We ran vdW-DF-cx on Hf₂SnS₄Se₂ (space group P-3m1, no. 164) (shear strain of +3.6% between the [0001] and [1-100] directions) and found that its energy relative to the unstrained cell is 0.754 meV/atom and its shear stress is 0.273 GPa.
When wurtzite BeO (space group P6₃mc, no. 186) (shear strain of +6.75% between the [1-100] and [11-20] directions) is calculated with PBEsol+D3(BJ), the energy relative to the unstrained cell is 15.21 meV/atom and the shear stress is 10.69 GPa.